DFT results

Crystal; Space group; System; Functional; Remark; E_form [eV]
La2RuSi; R3m; neutral B interstitial, 28-atom cell, from the pure elements; PET-MAD-S 1.6 (machine-learned potential); -; 0.75
PtCoRh2La6; #146; H_i^{0} center, 30-atom cell, from the pure elements; MS-PBEl; doubtful: it includes the strain energy of another functional's geometry; -0.57
Sr2Au4ZnGe3; P-4m2; neutral Ge vacancy (5-fold site), 30-atom cell, from the pure elements; hybrid DFT (HSE06); doubtful: it includes the strain energy of another functional's geometry; 1.01
AuCaBa2; #123; V_Au^{0} center, 32-atom cell, from the pure elements; hybrid DFT (HSE06); doubtful: it includes the strain energy of another functional's geometry; 1.52
Ni2AlO4; I41/amd; neutral B interstitial, 28-atom cell, from the pure elements; DFT-PBEsol; -; -1.07
Sr2NiCuAs2; P-6m2; neutral As vacancy (next to 3 Ni), 24-atom cell, from the pure elements; r2SCAN+SOC; doubtful: it includes the strain energy of another functional's geometry; 4.09
MoWZr2C4; #10; V_C^{0} center (next to 1 Mo, 2 W and 3 Zr), 32-atom cell, from the pure elements; DFT-PBEsol; -; 0.17
Ga8N7P; #8; V_N^{0} center (site 2 of 5), 32-atom cell, from the pure elements; r2SCAN+rVV10; -; 3.14
barium orthothiosilicate; #11; V_S^{0} center (site 1 of 3), 28-atom cell, from the pure elements; PET-OMat-S (machine-learned potential); -; 2.87
Cu5Pt3; #166; Pt_Cu^{0} center (site 2 of 3), 32-atom cell, Cu-rich; PET-OMat-S (machine-learned potential); -; 0.16
ZnCd5S2Se4; #157; V_Se^{0} center (site 1 of 2), 36-atom cell, from the pure elements; DFT (r2SCAN); -; 3.09
Ir2CaGe2; #139; V_Ge^{0} center, 25-atom cell, from the pure elements; hybrid DFT (HSE06); doubtful: it includes the strain energy of another functional's geometry; 3.56